DFT results

- MgZn3S3Se in R3m, +1% uniaxial strain along [1-100]: PBE+D3(BJ) m_e* 0.17 mₑ
- SrCaTi2O6 in I-42m, -1.6% biaxial strain in the (001) plane: DFT-PBEsol (remark: doubtful) m_e* 0.84 mₑ
- AlGaAsSb in P3m1, +2% biaxial strain in the (0001) plane, other dimensions held: SCAN m_e* 0.18 mₑ
- SnSi3O8 in Cmmm, +1.12% shear strain between [010] and [001]: DFT-r2SCAN m_e* 0.37 mₑ
- B2NP in C2/m: DFT-r2SCAN m_e* 0.30 mₑ
- SiSe2 in C2: DFT-PBE m_e* 0.49 mₑ
- AlIn2Sc4N7 in R3m: DFT-PBE m_e* 0.48 mₑ
- Mo2SeS3, sheet, +1.6% uniaxial strain along a shortest lattice vector, other dimensions held: DFT-PBEsol m_e* 0.46 mₑ
- SnZrSr2O6 in P4/m: DFT-PBEsol m_e* 0.45 mₑ
- CdZnS2 in Pm, -0.75% biaxial strain in the (001) plane: DFT-PBEsol m_e* 0.14 mₑ
- GeTeO4 in Cmmm: TPSS m_e* 0.84 mₑ
- Ti3SrBa2O9 in Cmmm, -2.25% uniaxial strain along [001], other dimensions held: DFT-PBE m_e* 0.59 mₑ